Calculated properties

DFT-HSE06 run on Hf₃Zr₃Ru₄Ir₂ (P4/mmm) finished: calculated band-gap energy = 0.0 eV
DFT-PBEsol run on PuPt (R-3m) (remark: not the ground state) finished: bulk elastic modulus = 122 GPa
DD-r²SCANH run on Al₄SnSiTe₂ (I-4), on the lattice of Al4SnSiSe2 finished: calculated min. direct gap = 1.433 eV
DFT-PBEsol run on RbIBr₂ (R-3m), -1.2% uniaxial strain along [0001] finished: harmonic mean of the directional hole effective masses = 1.846 mₑ, E_strain = 0.191 meV atom⁻¹, uniaxial normal stress (compression negative) = -0.096 GPa
DFT-r2SCAN run on Sr3C (Cmme) finished: volume per atom = 37 Å³/atom
DFT-PBEsol run on ZrTaNbMoS₈ (Pmm2) (remark: doubtful: a missing or small moment may come from starting with too little spin, or none) finished: N(E) within ~0.4 eV of EF = 0.516 states/eV per atom, largest atomic spin magnetic moment = 0.000 Bohr magnetons
DFT-PBEsol run on Cd₄HgO₅ (C2/m), +1.2% biaxial strain in the (001) plane finished: E_strain = 1.829 meV atom⁻¹, average in-plane stress (σxx + σyy)/2 (tensile > 0) = 1.929 GPa
MVS run on CdP2 (Pna21), +1% biaxial strain in the (100) plane finished: conduction-band effective mass = 0.52 mₑ